beta-gallium(III) oxide (space group C2/m), Li_Ga–Ti_Ga center, charge +1, spin 1, on the Ga site with 4 O at a mean 1.84 Å and the Ga site with 6 O at a mean 2.00 Å, about C1 symmetry, nucleus: O with 3 Ga at 1.85 to 2.01 Å, 2.48 Å from the atom with the most spin by PBEsol on HSE06 geometries => isotropic ¹⁷O hyperfine constant A_iso -13.6 MHz, anisotropic part b of the ¹⁷O hyperfine interaction (A∥ = a_iso + 2b) -16.6 MHz, ¹⁷O quadrupolar coupling constant CQ 2.06 MHz, local spin population from Voronoi analysis 0.206 electrons
monoclinic zirconium dioxide (space group P2₁/c), F_O–Ti_Zr center, charge 0, spin 1/2, on the O site with 3 Zr at a mean 2.09 Å, about C1 symmetry, nucleus: O with 1 Ti at 2.08 Å and 3 Zr at 2.14 to 2.24 Å, 2.08 Å from the atom with the most spin by r2SCAN on HSE06 geometries (remark: in a test radical the isotropic part was over 25% off the all-electron value) => isotropic ¹⁷O hyperfine constant A_iso -0.27 MHz, anisotropic part b of the ¹⁷O hyperfine interaction (A∥ = a_iso + 2b) -3.43 MHz
bare AlN(10-10) surface, ordered monolayer of the phosphonic acid C11H25O4P (R-PO(OH)2 → RPO3H* + H*, R = 11-hydroxyundecyl, H* on a surface anion), coverage 2.59 molecules nm⁻², 2 per surface cell by BEEF-vdW on rev-vdW-DF2 geometries (remark: not checked against measurements; protons moved, so the layer isn't quite the equation's product) => energy of reaction per attached molecule starting from the unfunctionalised substrate and the gas (negative if downhill) -6.71 eV
hexagonal La2O3 (space group P-3m1), F on O's site next to Ge on La's site, charge -1, spin 1/2, on the O site with 4 La at a mean 2.39 Å, about C1 symmetry, nucleus: O with 1 Ge at 1.93 Å and 3 La at 2.37 to 2.56 Å, 1.93 Å from the atom with the most spin by hybrid DFT (HSE06) (remark: this charge is never the stable one) => PAW-sphere p spin population of the atom 0.046 electrons
(0001) face of 4H-SiC with one hydrogen atom bonded to every surface silicon atom, etch step (*C)3Si• + CH3Cl(g) → (*C)3SiCl + CH3(g) (the dangling bond taking Cl from CH3Cl), simulation cell of 0.98 nm² by r2SCAN+rVV10 (remark: on the hexagonally stacked one of this polytype's two terraces) => ZPE correction to the activation energy from the adsorbed state -0.04 eV, transition-state ZPVE relative to that of the separated reactants -0.03 eV, ZPE correction to the reactant adsorption energy 0.01 eV, zero-point energy correction to the reaction energy from separated reactants to separated products -0.16 eV
aqueous-phase transformation of octahedral [GaI₂(H₂O)₄]⁺ (S = 0) into trigonal bipyramidal [GaI₂(H₂O)₃]⁺ (S = 0), stoichiometry completed with H₂O(l) by ωB97M-V/SMD//B3LYP-D4 with no outer waters (remark: not checked against measurements) => standard Gibbs energy change (ΔG°, 25 °C) -0.1 kJ mol⁻¹
aluminum arsenide (space group F-43m), triaxial tension, σ1 = σ2 = σ3 by DFT-PBEsol => hydrostatic stress σh (tension positive) at 0.8% average linear strain 1.65 GPa, hydrostatic stress σh (tension positive) at 2% average linear strain 3.78 GPa, hydrostatic stress σh (tension positive) at 4% average linear strain 6.58 GPa, hydrostatic stress σh (tension positive) at 6% average linear strain 8.62 GPa, hydrostatic stress σh (tension positive) at 8% average linear strain 10.0 GPa, hydrostatic stress σh (tension positive) at 10% average linear strain 11.0 GPa
Si₃H₈(ads) → SiH₃SiH₂(ads) + SiH₃(ads) on Si-terminated TiSi₂(111) (C54 phase) precovered with 5.9×10¹⁴ I atoms/cm², in-plane cell area 1.36 nm² by RPBE//rev-vdW-DF2 (remark: not checked against measurements; it may split as it lands; the layer rearranges into a higher form than its reference, and a lower one may exist; the surface itself rearranges; the layer has a lower arrangement that the search missed) => surface reaction energy ΔE, each adsorbate in its own cell 0.58 eV